formula; symmetry; case; theory; remark; result
A15 GaNb3; -; Sn atom occupying a Ga lattice site (Sn_Ga), 1 in 8; rev-vdW-DF2; -; DOS within ~0.4 eV of EF 1.247 states/eV per atom
anti-NiAs-type niobium(III) nitride; -; -; r2SCAN+D3(BJ)-ATM; -; DOS within ~0.4 eV of EF 0.177 states/eV per atom
SnCdSc; P-62m, #189; -; PBE; -; DOS within ~0.4 eV of EF 0.765 states/eV per atom
Cu2HfSc; P4/mmm, #123; -; revPBE; -; DOS within ~0.4 eV of EF 0.978 states/eV per atom
NbSi2C3; I-4m2, #119; vanadium atom occupying a Nb lattice site, 1 in 5; PBEsol; -; "DOS within ~0.4 eV of EF 0.370 states/eV per atom; spin polarisation of the electronic states near the Fermi level 13.88 %; total magnetic moment per cell 1.382 μB; highest spin magnetic moment among all atomic sites 0.770 μB"
LaSbTe; P4/nmm; neutral Sb-on-Te antisite, 24-atom cell; AM05; doubtful; DOS within ~0.4 eV of EF 0.306 states/eV per atom
VZr; Pm-3m, #221; -; PBE; -; "DOS within ~0.4 eV of EF 1.445 states/eV per atom; spin polarisation of the electronic states near the Fermi level -14.31 %; highest spin magnetic moment among all atomic sites 1.635 μB; Drude plasma energy ħω_p averaged over directions 5.329 eV; orientationally averaged ρλ figure of merit 7.581 10⁻¹⁶ Ω m²; alloy formation energy referenced to the Im-3m phases of vanadium and zirconium 136.0 meV atom⁻¹"
IrMo3; Pm-3n, #223; -; PBEsol; -; DOS within ~0.4 eV of EF 1.075 states/eV per atom
LiMg7; P-6m2; Cd substituting for Mg (site 3 of 3), under +0.5% of biaxial strain in the (0001) plane, 1 in 21; PBEsol; -; DOS within ~0.4 eV of EF 0.376 states/eV per atom
Pt6GeSn; P4/mmm, #123; -; PBEsol; -; DOS within ~0.4 eV of EF 0.396 states/eV per atom
PtGe2 (platinum digermanide); Pnnm, #58; neutral interstitial Pt (Pt_i), 24-atom cell; PBE; -; DOS within ~0.4 eV of EF 0.324 states/eV per atom
WTaS2Se2; P-6m2, #187; -; rev-vdW-DF2; -; DOS within ~0.4 eV of EF 0.369 states/eV per atom